Calculated properties

compound	space group	system	method	remark	result
RbLi2F3	Immm	-	r2SCAN+SOC	-	volume per atom 12.1 Å3/atom
BeZn2S3	Imm2	at a pressure of 9 GPa	HSE06+BSE	-	refractive index at 589 nm including excitonic effects 2.610
Ba2ZnAgN	P4/mmm	-	PBEsol	-	elastic stiffness coefficient c33 93.90 GPa; elastic stiffness coefficient c44 24.18 GPa; Drude plasma energy ħω_p averaged over directions 4.633 eV; unscreened plasma energy in the basal plane 3.882 eV; bare c-axis plasma frequency ωp,c 5.851 eV; orientation-averaged ρλ product 13.92 10⁻¹⁶ Ω m²
alpha-titanium	P6_3/mmc	-2% [0001] uniaxial strain	spline MEAM (force field)	-	energy difference ΔE with respect to the unstrained lattice 2.988 meV atom⁻¹; σ_uniaxial (tensile > 0) -2.643 GPa
NbCo3	Fmmm	-	HSE06	doubtful	volume per atom 13.2 Å3/atom
Mg5S2SeTe2	Cm	-	LDA+U	doubtful	harmonic mean of the directional hole effective masses 0.660 m0
ordered Mg0.5Cd0.5B2C2	P2/m	-	HSE06	-	harmonic mean of the directional hole effective masses 0.550 m0
gamma-potassium nitrate	-	-	r2SCAN	doubtful	harmonic mean of the directional hole effective masses 3.475 m0